Computed values

Calculations on a neutral Os interstitial in Sr2OsH6 (Fm-3m) (72-atom cell) with DFT-HSE06 yield a theoretical widest gap near the Fermi level of 1.123 eV, a theoretical gap between filled and empty levels of 0.314 eV, a net spin moment of the cell of 2 μB and a largest spin moment on one atom of 0.834 μB.

Calculations on Ge substituting for Ga in perovskite YGaO3 (Pnma) (1 in 8) with DFT-HSE06 yield a theoretical widest gap near the Fermi level of 4.762 eV and a theoretical gap between filled and empty levels of 0.000 eV.

With optB86b-vdW, we obtain for Pb_{Cu} in NbCuK2S4 (Fddd, no. 70) (1 in 4) a theoretical widest gap near the Fermi level of 1.154 eV and a theoretical gap between filled and empty levels of 0.276 eV.

With DD-RSH-CAM, we obtain for Ru_{Bi} in Bi2O2Se (I4/mmm, no. 139) (10% Ru) (remark: doubtful) a theoretical widest gap near the Fermi level of 1.018 eV.

With DFT-HSE06, we obtain for N substituting for S in CaAg2SnS4 (I-42m) (1 in 16) (remark: doubtful: it relaxed to a cell whose proportions differ from the given one's by over 8%) a theoretical widest gap near the Fermi level of 1.200 eV, a theoretical gap between filled and empty levels of 1.200 eV, a net spin moment of the cell of 1 μB and a largest spin moment on one atom of 0.613 μB.

Calculations on Hg_{Zn} (site 1 of 2) in Zn3BeS4 (I-42m, no. 121) (1 in 15) with DFT-PBEsol yield a theoretical widest gap near the Fermi level of 2.475 eV and a theoretical gap between filled and empty levels of 2.475 eV.

Calculations on a vanadium dopant on a Ga site in NaCl-type GaN (1 in 16) with DFT-HSE06 (remark: doubtful) yield a theoretical widest gap near the Fermi level of 1.035 eV. When undoped GaN (phase not stated) is measured, the band gap is 3.4 eV (direct, approximate).

With HISS, we obtain for Pb3S2Se (P4/mmm) a theoretical widest gap near the Fermi level of 0.892 eV and a theoretical gap between filled and empty levels of 0.892 eV.

With DFT-HSE06, we obtain for H_{i}^{0} in double perovskite PtCoLa2O6 (40-atom cell) a theoretical widest gap near the Fermi level of 0.931 eV, a theoretical gap between filled and empty levels of 0.931 eV, a net spin moment of the cell of 11 μB and a largest spin moment on one atom of 2.643 μB.

Calculations on Bi substituting for Ge (site 1 of 8) in Ge8SSe6Te (Pm) (1 in 16) with r²SCAN+rVV10+SOC yield a theoretical widest gap near the Fermi level of 0.486 eV and a theoretical gap between filled and empty levels of 0.000 eV.

Calculations on V_{Ni}^{0} in NiMnAc2O6 (C2/m, no. 12) (40-atom cell) with DFT-HSE06 (remark: doubtful) yield a theoretical widest gap near the Fermi level of 1.002 eV.

Calculations on V_{Y}^{0} (site 1 of 2) in YNaO2 (C2/c, no. 15) (32-atom cell) with DFT-r2SCAN yield a theoretical widest gap near the Fermi level of 4.707 eV and a theoretical gap between filled and empty levels of 0.000 eV.

With DFT-HSE06, we obtain for V_{Se}^{0} (site 7 of 7) in Mo3WSSe7 (Pm, no. 6) (24-atom cell) a theoretical widest gap near the Fermi level of 0.826 eV and a theoretical gap between filled and empty levels of 0.826 eV.

With DFT-HSE06, we obtain for spinel CdIn2O4 (Fd-3m) a theoretical widest gap near the Fermi level of 2.547 eV and a theoretical gap between filled and empty levels of 2.547 eV.

Calculations on Co2P2O7 (P21/c) with DFT-PBEsol (remark: not the ground state; doubtful) yield a theoretical widest gap near the Fermi level of 0.559 eV.

With DFT-PBEsol, we obtain for InGa2Al2Sb5 (Cm) a theoretical widest gap near the Fermi level of 0.447 eV and a theoretical gap between filled and empty levels of 0.447 eV.